Calculated properties

Formula  Symmetry  Theory  Result
Sr2CuSbS5  Cmc21  DFT-r2SCAN  compression modulus 47 GPa
Zr5Zn4Si4  I4/m  DFT-r2SCAN  average interband ε₂ between 800 and 2500 nm 35
Bi3GaO6  Cmc21  r²SCAN shifted to the HSE06 gap + spin-orbit coupling  photon energy at which the direct absorption coefficient reaches 1 μm⁻¹ 3.25 eV; calculated absorption onset energy minus bandgap 0.19 eV; photon energy at which the direct absorption coefficient reaches 10 μm⁻¹ 3.45 eV; direct-transition absorption coefficient α(589 nm) 0.00 per μm; η_max of an ideal 0.5 μm thick solar cell (direct transitions only) 2.4 %
Ac2ScInS6  P21/c  DFT-r2SCAN  normalized first moment of the occupied Ac 5f projected density of states about the VBM -3.00 eV; S 3p electron count per atom (filled states) 4.7; normalized first moment of the occupied S 3p projected density of states about the VBM -1.74 eV